compound; case; functional; remark; result
N_O in amorphous In-Ga-Zn-O (In:Ga:Zn = 4:2:3); charge -1, as a nitride ion, with N bonded to Ga at 1.82 Å, Zn at 1.89 Å, Zn at 1.93 Å, In at 2.15 Å; DFT (r2SCAN); a learned potential made the glass; "ω_max of the defect (harmonic, host fixed) 786 cm-1; net charge on that N (Bader partitioning) -1.56 e"
interstitial O in amorphous In-Ga-Zn oxide (In:Ga:Zn = 5:1:6); charge -2, as an oxide ion, with O bonded to Ga at 1.96 Å, Zn at 2.00 Å, In at 2.17 Å, In at 2.22 Å; DFT (r2SCAN); a learned potential made the glass; "ω_max of the defect (harmonic, host fixed) 568 cm-1; net charge on that O (Bader partitioning) -1.29 e"
F_O in amorphous In-Ga-Zn-O (In:Ga:Zn = 1:1:2); charge +1, as a fluoride ion, with F bonded to Zn at 2.05 Å, Zn at 2.06 Å, In at 2.29 Å; DFT (r2SCAN); a learned potential made the glass; "ω_max of the defect (harmonic, host fixed) 319 cm-1; net charge on that F (Bader partitioning) -0.78 e"
one added water molecule (whole or as two hydroxyls) in amorphous InGaZnO4 of low density (5.24 g/cm³); charge 0, as two hydroxyls, with O bonded to Ga at 1.89 Å, In at 2.20 Å, and O bonded to Zn at 2.11 Å, Zn at 2.12 Å, In at 2.28 Å; DFT (r2SCAN); a learned potential made the glass; "ω_max of the defect (harmonic, host fixed) 3773 cm-1; mean QTAIM charge of those O atoms -1.25 e"
interstitial F in amorphous In-Ga-Zn oxide (In:Ga:Zn = 2:1:2); charge -1, as a fluoride ion, with F bonded to Zn at 2.03 Å, In at 2.26 Å, Zn at 2.48 Å; DFT (r2SCAN); a learned potential made the glass; "ω_max of the defect (harmonic, host fixed) 317 cm-1; net charge on that F (Bader partitioning) -0.80 e"
interstitial O in amorphous Ga-Zn oxide (Ga:Zn = 1:1); charge -2, as an oxide ion, with O bonded to Ga at 1.91 Å, Ga at 2.02 Å, Zn at 2.03 Å, Ga at 2.20 Å; DFT (r2SCAN); a learned potential made the glass; "ω_max of the defect (harmonic, host fixed) 542 cm-1; net charge on that O (Bader partitioning) -1.32 e"
interstitial F in amorphous In-Ga-Zn oxide (In:Ga:Zn = 3:1:1); charge -1, as a fluoride ion, with F bonded to In at 2.11 Å, In at 2.30 Å; DFT (r2SCAN); a learned potential made the glass; "ω_max of the defect (harmonic, host fixed) 404 cm-1; net charge on that F (Bader partitioning) -0.80 e"
N on O's site in amorphous In-Zn oxide (In:Zn = 1:2); charge -1, as a nitride ion, with N bonded to Zn at 1.87 Å, Zn at 1.88 Å, Zn at 1.91 Å, Zn at 1.99 Å; DFT (r2SCAN); a learned potential made the glass; "ω_max of the defect (harmonic, host fixed) 668 cm-1; net charge on that N (Bader partitioning) -1.49 e"
amorphous indium gallium oxide (3:1 In:Ga) with one O replaced by F; charge -1, as a fluoride ion, with two electrons trapped near it, with F bonded to Ga at 1.85 Å, In at 2.39 Å; DFT (r2SCAN); "a learned potential made the glass; in a larger cell the conduction band may take its electrons"; "ω_max of the defect (harmonic, host fixed) 456 cm-1; net charge on that F (Bader partitioning) -0.81 e"
F_O in amorphous In-Ga-Zn-O (In:Ga:Zn = 1:3:6); charge -1, as a fluoride ion, with two electrons trapped near it, with F bonded to Ga at 2.19 Å, In at 2.21 Å, Zn at 2.37 Å; DFT (r2SCAN); a learned potential made the glass; "ω_max of the defect (harmonic, host fixed) 300 cm-1; net charge on that F (Bader partitioning) -0.82 e"
N_O in amorphous In-Ga-Zn-O (In:Ga:Zn = 4:1:1); charge -1, as a nitride ion, with N bonded to Ga at 1.86 Å, In at 2.06 Å, In at 2.08 Å; DFT (r2SCAN); a learned potential made the glass; "ω_max of the defect (harmonic, host fixed) 689 cm-1; net charge on that N (Bader partitioning) -1.54 e"
F on O's site in amorphous Ga-Zn oxide (Ga:Zn = 2:1); charge -1, as a fluoride ion, with two electrons trapped near it, with F bonded to Zn at 2.09 Å, Zn at 2.17 Å, Ga at 2.17 Å; DFT (r2SCAN); a learned potential made the glass; "ω_max of the defect (harmonic, host fixed) 324 cm-1; net charge on that F (Bader partitioning) -0.83 e"
N_O in amorphous In-Ga-Zn-O (In:Ga:Zn = 3:2:1); charge -1, as a nitride ion, with N bonded to Ga at 1.86 Å, Ga at 1.87 Å, In at 2.12 Å, In at 2.18 Å; DFT (r2SCAN); a learned potential made the glass; "ω_max of the defect (harmonic, host fixed) 719 cm-1; net charge on that N (Bader partitioning) -1.63 e"
N_O in amorphous In-Ga-Zn-O (In:Ga:Zn = 2:3:1); charge -1, as a nitride ion, with N bonded to Ga at 1.86 Å, Ga at 1.95 Å, In at 2.16 Å, In at 2.24 Å; DFT (r2SCAN); a learned potential made the glass; "ω_max of the defect (harmonic, host fixed) 731 cm-1; net charge on that N (Bader partitioning) -1.61 e"
Cl on O's site in amorphous In-Ga-Zn oxide (In:Ga:Zn = 5:1:3); charge +1, as a chloride ion, with Cl bonded to In at 2.42 Å, Zn at 2.52 Å, In at 2.81 Å; DFT (r2SCAN); a learned potential made the glass; "ω_max of the defect (harmonic, host fixed) 289 cm-1; net charge on that Cl (Bader partitioning) -0.62 e"
amorphous indium gallium oxide (2:1 In:Ga) with one O replaced by N; charge -1, as a nitride ion, with N bonded to Ga at 1.95 Å, In at 2.05 Å, In at 2.19 Å; DFT (r2SCAN); a learned potential made the glass; "ω_max of the defect (harmonic, host fixed) 640 cm-1; net charge on that N (Bader partitioning) -1.50 e"
N_O defect in amorphous In₂O₃; charge -1, as a nitride ion, with N bonded to In at 2.10 Å, In at 2.12 Å, In at 2.15 Å, In at 2.22 Å; DFT (r2SCAN); a learned potential made the glass; "ω_max of the defect (harmonic, host fixed) 630 cm-1; net charge on that N (Bader partitioning) -1.53 e"
F_O in amorphous In-Ga-Zn-O (In:Ga:Zn = 1:1:4); charge +1, as a fluoride ion, with F bonded to Zn at 2.07 Å, Zn at 2.07 Å, Zn at 2.15 Å, In at 2.37 Å; DFT (r2SCAN); a learned potential made the glass; "ω_max of the defect (harmonic, host fixed) 378 cm-1; net charge on that F (Bader partitioning) -0.80 e"
amorphous indium gallium oxide (1:2 In:Ga) with one O replaced by Cl; charge +1, as a chloride ion, with Cl bonded to Ga at 2.45 Å, In at 2.60 Å, Ga at 2.63 Å; DFT (r2SCAN); a learned potential made the glass; "ω_max of the defect (harmonic, host fixed) 272 cm-1; net charge on that Cl (Bader partitioning) -0.67 e"
interstitial O in amorphous In-Zn oxide (In:Zn = 5:1); charge -2, as an oxide ion, with O bonded to In at 2.09 Å, In at 2.12 Å, In at 2.14 Å; DFT (r2SCAN); a learned potential made the glass; "ω_max of the defect (harmonic, host fixed) 579 cm-1; net charge on that O (Bader partitioning) -1.26 e"
N_O in amorphous In-Ga-Zn-O (In:Ga:Zn = 2:1:3); charge -1, as a nitride ion, with N bonded to Ga at 1.92 Å, Zn at 2.06 Å, In at 2.16 Å, In at 2.16 Å; DFT (r2SCAN); a learned potential made the glass; "ω_max of the defect (harmonic, host fixed) 633 cm-1; net charge on that N (Bader partitioning) -1.57 e"
F on O's site in amorphous In-Ga-Zn oxide (In:Ga:Zn = 1:2:1); charge -1, as a fluoride ion, with two electrons trapped near it, with F bonded to In at 2.16 Å, In at 2.22 Å, In at 2.59 Å; DFT (r2SCAN); "a learned potential made the glass; the ion has left its site, so it's more like an interstitial near a neutral vacancy"; "ω_max of the defect (harmonic, host fixed) 337 cm-1; net charge on that F (Bader partitioning) -0.80 e"
N_O in amorphous In-Ga-Zn-O (In:Ga:Zn = 2:2:1); charge -1, as a nitride ion, with N bonded to Ga at 1.85 Å, Ga at 1.88 Å, In at 2.12 Å; DFT (r2SCAN); a learned potential made the glass; "ω_max of the defect (harmonic, host fixed) 749 cm-1; net charge on that N (Bader partitioning) -1.57 e"
amorphous gallium zinc oxide (1:2 Ga:Zn) with one O replaced by N; q = -1, nitride configuration, d(N–Ga) = 1.88 Å, d(N–Zn) = 1.90, 1.93, 1.96 Å; DFT (r2SCAN); a learned potential made the glass; "ω_max of the defect (harmonic, host fixed) 681 cm-1; net charge on that N (Bader partitioning) -1.55 e"